DFT results

At the r2SCAN on r2SCAN+rVV10 geometries level, a surface Mo atom (bonded to 10 Mo, and to Ru of the adsorbate; 0.1 Å above the adsorbate-free surface's top heavy atom; one of 4 alike) beside the adsorbed product of the step RuCp2 → Ru(C5H5)* + C5H5* on clean Mo(110) surface (adsorption density 0.89 nm⁻²) (remark: the product may have lower forms) shows a Bader charge on Mo in the ground state of 0.12 e and a Bader charge on core-ionised Mo, counting the hole's positive charge of -0.36 e.